Calculated properties

ClV⁺ in strained 3C-SiC (side: Sn and Ge, back: Sn, ε = (−0.8, +2, 0)%) was studied in PBE spin-spin tensor, where its zero-field splitting D equals 1654 MHz and its rhombic splitting E equals 55.7 MHz.